- luzonite Ga3AlAs4, Cu_Al center, alloy with ordered site occupancies: r2SCAN d_min(Cu–As), q = -1 2.38 angstrom, off-center displacement of Cu (charge state -1) 0.01 angstrom, d_min(Cu–As), q = -2 2.35 angstrom, off-center displacement of Cu (charge state -2) 0.01 angstrom